Simulation summary

Q: What does DFT-r2SCAN give for RhIr₂Sn₄ (space group #166)?
A: The plasma frequency is 5.18 eV, the rms Fermi velocity is 7.58 ×10⁵ m/s, the resistivity times mean free path is 14.7 ×10⁻¹⁶ Ω m², the lowest plasma frequency is 2.86 eV, the highest plasma frequency is 6.02 eV and the resistivity times mean free path along best axis is 10.9 ×10⁻¹⁶ Ω m².

Task: estimate the DFT-r2SCAN result for YCuSn (space group #194).
Answer: plasma frequency 2.98 eV, rms Fermi velocity 5.28 ×10⁵ m/s, resistivity times mean free path 31.5 ×10⁻¹⁶ Ω m², lowest plasma frequency 2.15 eV, highest plasma frequency 3.32 eV and resistivity times mean free path along best axis 26.4 ×10⁻¹⁶ Ω m²

Task: estimate the DFT-r2SCAN result for Cr₃Se₈ (space group #148).
Answer: plasma frequency 0.30 eV, rms Fermi velocity 1.70 ×10⁵ m/s, lowest plasma frequency 0.27 eV, highest plasma frequency 0.31 eV and spin polarisation of current 31 %

Q: What does DFT-r2SCAN give for ScHfZrAl (space group #47)?
A: The plasma frequency is 3.29 eV, the rms Fermi velocity is 3.16 ×10⁵ m/s, the resistivity times mean free path is 16.0 ×10⁻¹⁶ Ω m², the lowest plasma frequency is 3.15 eV, the highest plasma frequency is 3.46 eV and the resistivity times mean free path along best axis is 15.5 ×10⁻¹⁶ Ω m².

Q: What does r²SCAN+rVV10 give for NiPtBi₆ (space group #12)?
A: The plasma frequency is 3.54 eV, the rms Fermi velocity is 5.07 ×10⁵ m/s, the resistivity times mean free path is 21.6 ×10⁻¹⁶ Ω m², the lowest plasma frequency is 3.41 eV, the highest plasma frequency is 3.69 eV and the resistivity times mean free path along best axis is 19.9 ×10⁻¹⁶ Ω m².

Task: estimate the DFT-r2SCAN result for Sc₆Ag₅Al (space group #65).
Answer: plasma frequency 3.39 eV, rms Fermi velocity 3.58 ×10⁵ m/s, resistivity times mean free path 16.4 ×10⁻¹⁶ Ω m², lowest plasma frequency 3.15 eV, highest plasma frequency 3.53 eV and resistivity times mean free path along best axis 15.1 ×10⁻¹⁶ Ω m²

Task: estimate the DFT-r2SCAN result for YVMnSi2 (space group I-4m2).
Answer: plasma frequency 2.25 eV, rms Fermi velocity 2.58 ×10⁵ m/s, resistivity times mean free path 28.9 ×10⁻¹⁶ Ω m², lowest plasma frequency 2.22 eV, highest plasma frequency 2.26 eV and resistivity times mean free path along best axis 28.3 ×10⁻¹⁶ Ω m²

Task: estimate the DFT-r2SCAN result for Sr₂LaPtO₆ (space group #14).
Answer: plasma frequency 0.54 eV, rms Fermi velocity 0.74 ×10⁵ m/s, resistivity times mean free path 136 ×10⁻¹⁶ Ω m², lowest plasma frequency 0.48 eV, highest plasma frequency 0.58 eV and resistivity times mean free path along best axis 122 ×10⁻¹⁶ Ω m²

Task: estimate the DFT-r2SCAN result for V₄Rh₃Ir₂ (space group #12).
Answer: plasma frequency 3.48 eV, rms Fermi velocity 2.86 ×10⁵ m/s, resistivity times mean free path 12.9 ×10⁻¹⁶ Ω m², lowest plasma frequency 2.94 eV, highest plasma frequency 4.32 eV and resistivity times mean free path along best axis 8.11 ×10⁻¹⁶ Ω m²

Task: estimate the DFT-r2SCAN result for Ca₂PaPuN₄ (space group #10).
Answer: plasma frequency 1.11 eV, rms Fermi velocity 2.79 ×10⁵ m/s, resistivity times mean free path 120 ×10⁻¹⁶ Ω m², lowest plasma frequency 0.70 eV, highest plasma frequency 1.57 eV and resistivity times mean free path along best axis 61.1 ×10⁻¹⁶ Ω m²

Task: estimate the DFT-r2SCAN result for SrPtCuSb₂ (space group #129).
Answer: plasma frequency 3.93 eV, rms Fermi velocity 6.83 ×10⁵ m/s, resistivity times mean free path 22.9 ×10⁻¹⁶ Ω m², lowest plasma frequency 2.59 eV, highest plasma frequency 4.45 eV and resistivity times mean free path along best axis 18.3 ×10⁻¹⁶ Ω m²

Q: What does DFT-r2SCAN give for Fe₃Ni (space group #123)?
A: The plasma frequency is 6.54 eV, the rms Fermi velocity is 5.71 ×10⁵ m/s, the resistivity times mean free path is 9.48 ×10⁻¹⁶ Ω m², the lowest plasma frequency is 6.42 eV, the highest plasma frequency is 6.78 eV and the resistivity times mean free path along best axis is 7.66 ×10⁻¹⁶ Ω m².

Q: What does DFT-r2SCAN give for Zr8Pd3Cu (space group P4/mmm)?
A: The plasma frequency is 3.78 eV, the rms Fermi velocity is 4.25 ×10⁵ m/s, the resistivity times mean free path is 15.9 ×10⁻¹⁶ Ω m², the lowest plasma frequency is 2.87 eV, the highest plasma frequency is 4.16 eV and the resistivity times mean free path along best axis is 13.5 ×10⁻¹⁶ Ω m².

Q: What does DFT-r2SCAN give for V₆NiAs (space group #200)?
A: The plasma frequency is 3.10 eV, the rms Fermi velocity is 2.42 ×10⁵ m/s, the resistivity times mean free path is 13.1 ×10⁻¹⁶ Ω m² and the spin polarisation of current is -20 %.

Q: What does DFT-r2SCAN give for Ce₂Ni₂Zn (space group #71)?
A: The plasma frequency is 1.62 eV, the rms Fermi velocity is 1.30 ×10⁵ m/s, the resistivity times mean free path is 28.7 ×10⁻¹⁶ Ω m², the lowest plasma frequency is 1.48 eV, the highest plasma frequency is 1.79 eV and the resistivity times mean free path along best axis is 25.0 ×10⁻¹⁶ Ω m².

Q: What does DFT-r2SCAN give for Zr₃Cu₄Sn₂ (space group #189)?
A: The plasma frequency is 1.63 eV, the rms Fermi velocity is 1.99 ×10⁵ m/s, the resistivity times mean free path is 42.5 ×10⁻¹⁶ Ω m², the lowest plasma frequency is 1.44 eV, the highest plasma frequency is 1.95 eV and the resistivity times mean free path along best axis is 30.4 ×10⁻¹⁶ Ω m².